DFT results

1. pair of neutral H and Au atoms in vacuum, lowest electronic state found, relative to the separate atoms: scalar-relativistic r²SCAN (remark: not checked against measurements) energy relative to the separated atoms at R = 0.3 Å 524.8 eV, energy relative to the separated atoms at R = 0.35 Å 361.2 eV, energy relative to the separated atoms at R = 0.4 Å 254.9 eV, energy relative to the separated atoms at R = 0.45 Å 182.7 eV, energy relative to the separated atoms at R = 0.5 Å 132.4 eV, energy relative to the separated atoms at R = 0.6 Å 71.20 eV
2. an isolated pair of neutral B and Kr atoms, lowest electronic state found, relative to the separate atoms: scalar-relativistic r²SCAN (remark: not checked against measurements) energy relative to the separated atoms at R = 0.4 Å 787.3 eV, energy relative to the separated atoms at R = 0.45 Å 571.7 eV, energy relative to the separated atoms at R = 0.5 Å 424.5 eV, energy relative to the separated atoms at R = 0.6 Å 250.3 eV, energy relative to the separated atoms at R = 0.7 Å 158.8 eV, energy relative to the separated atoms at R = 0.8 Å 104.5 eV
3. pair of neutral Si and Mo atoms in vacuum, lowest electronic state found, relative to the separate atoms: scalar-relativistic r²SCAN (remark: not checked against measurements) energy relative to the separated atoms at R = 1.1 Å 66.87 eV, energy relative to the separated atoms at R = 1.2 Å 42.42 eV, energy relative to the separated atoms at R = 1.3 Å 26.67 eV, energy relative to the separated atoms at R = 1.4 Å 16.23 eV, energy relative to the separated atoms at R = 1.5 Å 9.463 eV, energy relative to the separated atoms at R = 1.6 Å 5.027 eV
4. pair of neutral Zn and As atoms in vacuum, lowest electronic state found, relative to the separate atoms: scalar-relativistic ωB97M-V (remark: not checked against measurements) energy relative to the separated atoms at R = 1.2 Å 40.67 eV, energy relative to the separated atoms at R = 1.3 Å 26.09 eV, energy relative to the separated atoms at R = 1.4 Å 16.76 eV, energy relative to the separated atoms at R = 1.5 Å 10.67 eV, energy relative to the separated atoms at R = 1.6 Å 6.681 eV, energy relative to the separated atoms at R = 1.8 Å 2.387 eV